Calculated properties

compound & system & theory & remark & E$_t$ − E$_V$ (+2/+1, m-HfO$_2$) [eV] \\
\hline
Si on Hf's site near the interface of monoclinic HfO2(001) on amorphous SiO2 & 3.9 Å into monoclinic HfO$_2$ from interface 1, site bonded to 7 O & HISS & one site in one model; a metastable level in HSE06; includes a wider rearrangement of the stack; involves a charge at which the stack's own anions bond to each other; the same calculation in HSE06 missed its lab check & 2.24 \\